DFT results

formula & case & functional & remark & E_f [reference species: H2(g)] [eV] & shift in adsorption energy vs. the clean surface (positive if weaker) [eV] \\
\hline
atomic H adsorbed on Al-terminated θ-CuAl2(001) precovered with 10.9 F per nm² & cell cross-section 1.46 nm^2 & RPBE//rev-vdW-DF2 & the same calculation in rev-vdW-DF2 missed its lab check on clean surfaces; the surface itself rearranges; the layer has a lower arrangement that the search missed; the search may have missed a lower arrangement of the layer; may include a further rebuilding of the surface & -0.05 & -0.01 \\